DFT results

Calculations on one impact of a neutral 6.8 eV Xe atom on bare Pt(111) (incident at 45° from the normal, on a line that passes 0.94 Å from Pt at the top and 1.90 Å from Pt at the top, slab at 0 K, depths below the host's highest atom, negative above it) with r2SCAN molecular dynamics (remark: one trajectory, not a mean) yield a potential energy change at 108.8 fs of 1.75 eV, a potential energy change at 134.4 fs of 1.96 eV, a potential energy change at 189 fs of 1.71 eV, a potential energy change at 241.5 fs of 1.57 eV, a potential energy change at 293.5 fs of 1.37 eV and a potential energy change at 345.8 fs of 0.79 eV.
With r2SCAN molecular dynamics, we obtain for one impact of a neutral 15 eV Ar atom on pristine (-111) facet of m-HfO2 (incident along the normal, aimed at a point 0.1 Å from the middle of the widest gap between the top atoms, on a line that passes 0.30 Å from O 2.0 Å below the top and 1.78 Å from Hf 1.5 Å below the top, slab at 0 K, depths below the host's highest atom, negative above it) (remark: one trajectory, not a mean) a potential energy change at 50.9 fs of 12.08 eV, a potential energy change at 69.4 fs of 6.70 eV, a potential energy change at 82 fs of 6.14 eV, a potential energy change at 93.4 fs of 5.65 eV, a potential energy change at 104.3 fs of 5.47 eV and a potential energy change at 115.1 fs of 4.78 eV.
Calculations on one impact of a neutral 15 eV He atom on bare (100) face of W (incident along the normal, on a line that passes 0.19 Å from W 1.5 Å below the top and 0.21 Å from W 4.7 Å below the top, slab at 0 K, depths below the host's highest atom, negative above it) with r2SCAN molecular dynamics (remark: one trajectory, not a mean) yield a potential energy change at 14.7 fs of 13.78 eV, a potential energy change at 18.3 fs of 3.80 eV, a potential energy change at 23.8 fs of 1.05 eV, a potential energy change at 26.4 fs of 0.54 eV, a potential energy change at 28.9 fs of 0.37 eV and a potential energy change at 33.9 fs of 0.34 eV.
Calculations on the recoil ejection of NH2 from the surface of rearranged form of α-cristobalite SiO2(101) with NH2 (kick along the outward normal to the group NH2 as a whole, which has 1 N-Si bond to the surface and whose N lies 0.89 Å below the highest atom, 1.63 nm² cell at 0 K, one trajectory after a recoil of 6.516 eV) with r2SCAN molecular dynamics yield a potential energy change at 6.23 fs of 1.67 eV, a potential energy change at 14.63 fs of 3.52 eV, a potential energy change at 24.56 fs of 4.62 eV, a potential energy change at 39.56 fs of 5.22 eV and a potential energy change at 58.04 fs of 5.52 eV.
With r2SCAN molecular dynamics, we obtain for one impact of a neutral 42 eV Ar atom on graphite(0001) (incident along the normal, aimed at a point 0.1 Å from the middle of the widest gap between the top atoms, on a line that passes 1.32 Å from C at the top and 1.36 Å from C at the top, slab at 0 K, depths below the host's highest atom, negative above it) (remark: the total energy wasn't well conserved; one trajectory, not a mean) a potential energy change at 0.9 fs of -0.02 eV, a potential energy change at 5.5 fs of 0.46 eV, a potential energy change at 10.1 fs of 3.83 eV, a potential energy change at 15.2 fs of 15.49 eV, a potential energy change at 17.7 fs of 21.24 eV and a potential energy change at 24.9 fs of 24.60 eV.
Calculations on the recoil ejection of Cl from the surface of pristine Si(100) in the p(2×2) buckled-dimer reconstruction after an uptake of 1.7 HCl nm⁻² (kick along the outward normal to the Cl atom, which has 1 Cl-Si bond to the surface and is outermost, 1.18 nm² cell at 0 K, one trajectory after a recoil of 5.04 eV) with r2SCAN molecular dynamics yield a potential energy change at 10.16 fs of 0.90 eV, a potential energy change at 22.47 fs of 2.07 eV, a potential energy change at 35.67 fs of 2.96 eV, a potential energy change at 55.47 fs of 3.76 eV and a potential energy change at 77.47 fs of 4.03 eV.
Calculations on one impact of a neutral 25 eV Ar atom on rearranged NH2/NH-functionalized a-Si3N4 surface (incident along the normal, aimed at a point 0.1 Å from the middle of the widest gap between the top atoms, on a line that passes 1.87 Å from H 2.1 Å below the top and 0.54 Å from N 3.1 Å below the top, slab at 0 K, depths below the host's highest atom, negative above it) with r2SCAN molecular dynamics (remark: the total energy wasn't well conserved; one trajectory, not a mean; a learned potential made the glass) yield a potential energy change at 338.8 fs of 6.30 eV.
Calculations on the recoil ejection of N from the surface of bare NbN(100) slab (kick along the outward normal to the N atom, which has 5 N-Nb bonds to the surface and is outermost, 0.78 nm² cell at 0 K, one trajectory after a recoil of 7.93 eV) with r2SCAN molecular dynamics yield a potential energy change at 5.23 fs of 0.75 eV, a potential energy change at 10.97 fs of 2.63 eV, a potential energy change at 16.76 fs of 4.56 eV, a potential energy change at 26.43 fs of 6.22 eV, a potential energy change at 40.92 fs of 7.04 eV and a potential energy change at 57.76 fs of 7.30 eV.
Calculations on one impact of a neutral 50 eV Ar atom on bare Cu(111) (incident along the normal, on a line that passes 0.71 Å from Cu at the top and 1.90 Å from Cu at the top, slab at 0 K, depths below the host's highest atom, negative above it) with r2SCAN molecular dynamics (remark: one trajectory, not a mean) yield a potential energy change at 24.3 fs of 14.90 eV, a potential energy change at 33.5 fs of 18.23 eV, a potential energy change at 62.9 fs of 19.01 eV, a potential energy change at 77.8 fs of 21.65 eV, a potential energy change at 91.1 fs of 25.35 eV and a potential energy change at 117.7 fs of 25.42 eV.
Calculations on one impact of a neutral 15 eV Ar atom on bare Mo(110) (incident along the normal, on a line that passes 0.87 Å from Mo at the top and 0.84 Å from Mo 2.1 Å below the top, slab at 0 K, depths below the host's highest atom, negative above it) with r2SCAN molecular dynamics (remark: one trajectory, not a mean) yield a potential energy change at 1.3 fs of -0.03 eV, a potential energy change at 8.9 fs of -0.01 eV, a potential energy change at 16.6 fs of 0.17 eV, a potential energy change at 24.3 fs of 1.12 eV, a potential energy change at 32.9 fs of 6.92 eV and a potential energy change at 37 fs of 9.69 eV.
Calculations on the recoil ejection of O from the surface of bare MgO(100) slab (kick 25° from the outward normal at a random open azimuth to the O atom, which has 5 O-Mg bonds to the surface and is outermost, 1.41 nm² cell at 0 K, one trajectory after a recoil of 13.17 eV) with r2SCAN molecular dynamics yield a potential energy change at 43.91 fs of 8.99 eV, a potential energy change at 54.09 fs of 9.31 eV and a potential energy change at 64.94 fs of 9.86 eV.
Calculations on the recoil ejection of Al from the surface of bare AlN(10-10) slab (kick along the outward normal to the Al atom, which has 3 Al-N bonds to the surface and lies 0.21 Å below the highest atom, 0.93 nm² cell at 0 K, one trajectory after a recoil of 13.92 eV) with r2SCAN molecular dynamics yield a potential energy change at 5.49 fs of 1.41 eV, a potential energy change at 11.51 fs of 4.14 eV, a potential energy change at 17.22 fs of 6.14 eV, a potential energy change at 25.21 fs of 7.86 eV, a potential energy change at 34.24 fs of 8.90 eV and a potential energy change at 42.66 fs of 9.90 eV.
With r2SCAN molecular dynamics, we obtain for the recoil ejection of SiH2 from the surface of H-terminated Si0.5Ge0.5(100)-(2×1) (one H per dimer atom) after addition of 1.6 HCl per nm² (kick along the outward normal to the group SiH2 as a whole, which has 1 Si-Si and 1 Si-Ge bonds to the surface and whose Si lies 1.87 Å below the highest atom, 1.22 nm² cell at 0 K, one trajectory after a recoil of 5.673 eV) a potential energy change at 182.15 fs of 4.77 eV.